{"formula": "the product complex of the gas-phase ligand exchange MoO(CH3)Cl3 + Al(CH3)3 → MoO(CH3)2Cl2 + Al(CH3)2Cl", "case": "singlet", "xc": "PW6B95-D3(BJ)//ωB97X-D3(BJ)", "remark": "not checked against measurements", "relative enthalpy ΔH at 298 K (isolated reactants taken as zero) [kJ mol⁻¹]": -126.6}
{"formula": "fourth transition structure for aqueous-phase cleavage of Si-Ge in Si(OH)F2-GeH3 by F⁻ ion, as a cluster model of SiGe", "case": "3 further explicit waters, etchant at 1 mol/L, associative path; at this point: H transfer", "xc": "B3LYP-D4/C-PCM", "length of the Si–Ge bond to the leaving group [Å]": 4.264, "modulus of the imaginary frequency ωi [cm^-1]": 847}
{"formula": "cleavage of the Ge–Ge bond in the Ge cluster model Ge(GeH3)2F-GeH3 by aqueous OH⁻", "case": "3 added explicit waters, c(etchant) = 1 mol/L, along the associative path", "xc": "ωB97M-V/C-PCM//B3LYP-D4", "remark": "this method missed its lab check; the change with temperature is unreliable; ωB97M-V's barriers for Ge and SiGe are far above those from measured etch rates", "log10 of the per-bond transition state theory rate in s⁻¹ at 80 °C in 1 M etchant": 0.0}
{"formula": "As2Se3 with an amorphous structure", "case": "one CH4 molecule, static structure, most stable location in one simulation box, center-to-nearest-atom distance in undisturbed glass: 2.63 Å, shortest contact: H···Se 2.70 Å", "xc": "r2SCAN+rVV10", "remark": "a learned potential made the glass", "13th highest guest harmonic frequency in the frozen-host approximation [cm^-1]": 160, "14th highest guest harmonic frequency in the frozen-host approximation [cm^-1]": 140, "15th highest guest harmonic frequency in the frozen-host approximation [cm^-1]": 120}
{"formula": "amorphous Al2O3 with 7.2 OH per nm²", "case": "Hf atom (bonded to 4 N, and to O of the surface) of intact adsorbed Hf(NEtMe)4, coverage 0.45 per nm²", "xc": "r2SCAN ΔSCF on r2SCAN+rVV10 geometries", "remark": "not checked against measurements; one small patch, and a learned potential made the glass; the surface is metastable, as it has a lower form; at best metastable, as a reacted form is lower; less sure for a transition metal in a compound", "hafnium 4f7/2 photoemission binding-energy shift ΔEb, referenced to Hf bound to 4 N in tetrakis(ethylmethylamino)hafnium gas [eV]": 0.75, "initial-state Hf 4f7/2 binding-energy shift with respect to Hf bonded to 4 N in the gas-phase Hf(NEtMe)4 molecule [eV]": 1.37, "final-state effect on the Hf 4f7/2 core-level binding-energy shift relative to Hf bonded to 4 N in gas-phase tetrakis(ethylmethylamido)hafnium (TEMAH) [eV]": -0.62}
{"formula": "monoclinic HfO2", "sg": "P2_1/c", "case": "O-H pair (O_i–H_i), net spin moment: 1 μB for charge -2, 0 μB for charge -3, metastable defect configuration for charge -3", "xc": "r2SCAN meta-GGA", "remark": "one charge is never the lowest (negative U); the pair isn't bound at some charges; the carrier changes its orbital on the way; one vibration describes it poorly; from an extrapolated curve; such barriers missed their lab check, and real ones can be far lower", "Eb (Marcus), electron capture, q = -2 [eV]": 0.13}
{"formula": "ZnF2 (101)", "case": "reaction Zn* + 2 F* + Al(CH3)3(g) → Zn vacancy + ZnF(CH3)(g) + AlF(CH3)2(g) at a top Zn atom (originally bonded to 5 F), A = 1.32 nm² per surface cell", "xc": "HSE06-D3(BJ)//r2SCAN+rVV10", "remark": "r2SCAN+rVV10 missed its lab check on which materials etch", "net reaction energy per atom removed [eV]": 2.00}
{"formula": "Si-site Ni at the symmetric tilt grain boundary with (114) boundary plane and [1-10] tilt axis in C11b WSi2", "case": "solute on the most highly compressed Si site, 0.82 nm² of boundary per solute atom", "xc": "r2SCAN meta-GGA", "remark": "not checked against measurements", "segregation energy relative to a substitutional site in bulk WSi2 (negative = favorable segregation) [eV]": -0.78}
{"formula": "amorphous In-Ga oxide (In:Ga = 1:2)", "case": "O atom (bonded to 1 In and 2 Ga; to 2 In and 1 Ga without the defect; 2.49 Å from the defect) at an O vacancy (charge +2; the missing O was bonded to 3 Ga; nearest metals Ga at 2.2 Å, Ga at 2.6 Å, Ga at 2.6 Å, Ga at 3.1 Å and Ga at 3.2 Å)", "xc": "LAK on r2SCAN geometries", "remark": "such values missed their lab check; a learned potential made the glass; includes a lasting rearrangement of the glass", "¹⁷O NMR quadrupolar coupling parameter C_Q [MHz]": 5.87}
{"formula": "a Si dangling bond (backed by two C and one N) with P in place of the Si near the interface of nitrided SiO2 on 4H-SiC(11-20)", "case": "0.7 Å into the 4H-SiC from interface 1", "xc": "HSE06 hybrid DFT", "remark": "one site in one model", "net spin moment of the cell at charge +1 [Bohr magnetons]": 1, "d(P–N), shortest bond of the P atom, q = +1 [Å]": 1.677, "IAO atomic charge of P for the defect in charge state +1 [e]": 1.11, "highest Hirshfeld atomic spin density, on P, q = +1 [Bohr magnetons]": 0.52}
{"formula": "hexagonal La2O3", "case": "Zr-N pair (ZrLa–NO), charge +3, spin 1/2, on the O site with 4 La at a mean 2.39 Å, about C1 symmetry, nucleus: O with 1 Zr at 2.14 Å and 4 La at 2.70 to 2.94 Å, 2.73 Å from the atom with the most spin", "xc": "HSE06 hybrid DFT", "smallest-magnitude principal value of the ¹⁷O hyperfine tensor [MHz]": -3.05, "¹⁷O A-tensor eigenvalue of intermediate magnitude [MHz]": -3.21, "¹⁷O A-tensor eigenvalue of largest magnitude [MHz]": -15.2, "core-polarization contribution to the ¹⁷O isotropic hyperfine coupling constant [MHz]": 3.17}
{"formula": "an intermediate of the gas-phase ligand exchange TiH3I + BH3 → TiH4 + BH2I", "case": "singlet, with both the old and the new bonds", "xc": "ωB97X-D3(BJ)", "Ti–I separation for the bond that undergoes scission in the reaction [Å]": 2.74, "Ti–I Mayer BO (bond cleaved in the reaction)": 0.60, "B–H separation for the bond that undergoes scission in the reaction [Å]": 1.25, "B–H Mayer BO (bond cleaved in the reaction)": 0.73, "d(Ti–H) for the bond formed by the reaction [Å]": 1.98, "Ti-H MBO (bond formed on reaction)": 0.25}